Computed values

Within DD-PBE0 on HSE06 geometries, Si$_\text{i}$ in Si (silicon) (charge +1, spin 1/2, about C3v symmetry, nucleus: Si with 5 Si at 2.35 to 2.52 Å, 2.52 Å from the atom with the most spin, mean of 3 alike) (remark: this charge is never the stable one; the isotropic part lacks core polarization) is found to have an isotropic HFCC of ²⁹Si of -4.08 MHz and an anisotropic ²⁹Si hyperfine constant b (A∥ = a + 2b) of -0.55 MHz.

Within PBEsol on HSE06 geometries, As$_\text{Si}$ in β-silicon nitride (charge -2, spin 1/2, about C1 symmetry, nucleus: Si with 4 N at 1.71 to 1.77 Å, 3.11 Å from the atom with the most spin) (remark: this charge is never the stable one; the isotropic part lacks core polarization) is found to have an isotropic HFCC of ²⁹Si of -18.3 MHz and an anisotropic ²⁹Si hyperfine constant b (A∥ = a + 2b) of -1.05 MHz.

Within DFT-HSE06, the (F$_\text{i}$ + F$_\text{i}$) complex in quartz (silica) [P3$_{2}$21] (charge -1, spin 1/2, about C1 symmetry, nucleus: Si with 4 O at 1.60 to 1.63 Å, 3.44 Å from the atom with the most spin) (remark: this charge is never the stable one; HSE06, which gave the structure, may spread the hole too far; the isotropic part lacks core polarization) is found to have an isotropic HFCC of ²⁹Si of 14.1 MHz and an anisotropic ²⁹Si hyperfine constant b (A∥ = a + 2b) of -0.90 MHz.

Mg on Si's site next to a vacancy of Si in 4H-SiC [P63mc] (4H polytype, charge +1, spin 3/2, on the quasi-cubic site of Si and the quasi-cubic site of Si, about C1 symmetry, nucleus: Si with 4 C at 1.84 to 1.89 Å, 1.84 Å from the atom with the most spin) was studied in PBEsol on HSE06 geometries (remark: a state with opposed spins is lower; the ground state is unsure; the isotropic part lacks core polarization), where its isotropic HFCC of ²⁹Si equals 9.22 MHz and its anisotropic ²⁹Si hyperfine constant b (A∥ = a + 2b) equals 0.18 MHz.